DFT results

Within r²SCAN+D4, InAl$_3$N$_4$ (Amm2) (uniaxially strained by -2.4% along [100]) is found to have a calculated band gap of 2.34 eV.